- Ba2GeO4 (barium orthogermanate) [P21/m]: HSE06 hybrid DFT calculated band gap 5.6 eV
- InGaAl2S6 [R3]: r2SCAN meta-GGA hole mass (harmonic mean over directions) 0.665 m_e, highest zone-centre vibration of the computed cell 381.8 cm⁻¹, energy of mixing from InAlS3 and GaAlS3 in the R3c structure 5.251 meV/atom
- Zn3SSe2 [Cc], (010) surface, 17.6 Å film: HISS calculated band gap 3.3 eV
- Ca2Rh3Zn [R-3m], neutral Ca_Zn center, 24-atom cell: DFT (PBEsol) density of states within about 0.4 eV of the Fermi level 0.841 states/eV per atom
- Ti5NbAl6(001) slab [Immm], 11.9 Å film: r2SCAN meta-GGA work function 4.0 eV
- Pb4SnS5(11-20) slab [R-3m], 6.2 Å film: HSE06 hybrid DFT (remark: doubtful: it includes the strain energy of another functional's geometry) surface energy 0.4 J/m²
- ZnNi2Se4 [I41/amd], Ga_Zn center, 1 in 4: r2SCAN+SOC density of states within about 0.4 eV of the Fermi level 0.619 states/eV per atom
- HfMnIr2 [Fm-3m], neutral Vac_Hf center, 32-atom cell, from the pure elements: MACE-MPA-0 (machine-learned potential) formation energy 4.1 eV
- La2RuAlO6(11-20) slab [R-3], 11.1 Å film: r2SCAN meta-GGA electron affinity 4.0 eV
- Ta7V6(10-11) slab [R-3m], 4.3 Å film: r2SCAN meta-GGA density of states within about 0.2 eV of the Fermi level 1.507 states/eV per atom
- Ti4MoIr5 [P4/mmm]: DFT-LDA density of states within about 0.2 eV of the Fermi level 0.968 states/eV per atom
- Ti4SiC2Sb [P-6m2], neutral Vac_Sb center, 32-atom cell, from the pure elements: HSE06 hybrid DFT (remark: doubtful: it includes the strain energy of another functional's geometry) formation energy 0.7 eV